[PBEsol] ScRuPtSn (I-4m2), Ge substituting for Sn, 1 in 8: density of states within about 0.4 eV of the Fermi level = 0.295 states/eV per atom